Computed values

When an O atom (bonded to 1 In, 1 Ga and 1 Zn; to 1 In, 1 Ga and 2 Zn without the defect; 2.80 Å from the defect) at an O vacancy (charge +2; the missing O was bonded to 2 In, 1 Ga and 1 Zn; nearest metals Ga at 2.1 Å, Zn at 2.4 Å, In at 2.4 Å, In at 2.7 Å and Ga at 3.0 Å) in amorphous In-Ga-Zn oxide (In:Ga:Zn = 2:1:2) is calculated with r²SCAN (remark: such values missed their lab check; a learned potential made the glass; includes a lasting rearrangement of the glass), the quadrupole coupling C_Q of ¹⁷O is 3.81 MHz and the field-gradient asymmetry η is 0.76.

We ran HSE06 on r2SCAN geometries on an O atom (bonded to 2 In and 2 Ga; 3.83 Å from the defect) at an O vacancy (charge 0; the missing O was bonded to 3 In and 1 Ga; nearest metals Ga at 1.8 Å, In at 2.0 Å, In at 2.0 Å, In at 2.8 Å and In at 3.6 Å) in amorphous In-Ga-O with In:Ga = 1:2 (remark: such values missed their lab check; a learned potential made the glass) and found that its quadrupole coupling C_Q of ¹⁷O is 3.84 MHz.

When an O atom (bonded to 1 Ga and 2 Zn; 3.48 Å from the defect) at an O vacancy (charge 0; the missing O was bonded to 2 Ga and 2 Zn; nearest metals Ga at 1.5 Å, Zn at 1.6 Å, Zn at 2.3 Å, Ga at 2.7 Å and Ga at 3.5 Å) in amorphous multicomponent oxide with In, Ga and Zn cations in a mole ratio of 1:3:6 is calculated with HSE06 on r2SCAN geometries (remark: such values missed their lab check; a learned potential made the glass; the sign means little, as η is near 1), the quadrupole coupling C_Q of ¹⁷O is 4.56 MHz.

When an O atom (bonded to 4 Zn at 1.95 to 2.12 Å) in amorphous In-Zn-O with In:Zn = 1:2 (undefected host, quenched structure no. 7) is calculated with r2SCAN with semicore states (remark: such values missed their lab check; a learned potential made the glass), the quadrupole coupling C_Q of ¹⁷O is 4.56 MHz.